Calculated properties

Calculations on the Hf self-interstitial (Hfᵢ) in m-HfO₂ (charge 0, atom: O with 4 Hf at 2.10 to 2.19 Å, 2.1 Å from the defect) with r2SCAN yield a net Bader charge on O in the ground state of -1.33 e and a change in O Bader charge relative to the perfect crystal of -0.04 e.
With r2SCAN, we obtain for Ge on the Si site paired with C on the O site (Ge_Si–C_O) in low quartz (SiO₂) (charge state -2) a q_Bader(O) for one atom 3.9 Å from the defect center of -1.64 e, a q_Bader(Si) for one atom 5.0 Å from the defect center of 3.20 e and a q_Bader(O) for one atom 5.3 Å from the defect center of -1.63 e.